First-principles data

Calculations on Os incorporated on the Ti sublattice in rutile titania (charge -1, spin 1/2, about C2h symmetry, nucleus: Os with 6 O at 2.00 to 2.06 Å, part of the defect and with the most spin) with DD-PBE0 on HSE06 geometries (remark: transition-metal guests' couplings missed their lab check; much of the isotropic part may be the PAW potential's error; the PAW potential made test molecules' isotropic parts too large; the orbital term is left out, and may be large; the isotropic part lacks core polarization) yield an isotropic ¹⁸⁹Os hyperfine coupling a of -319 MHz.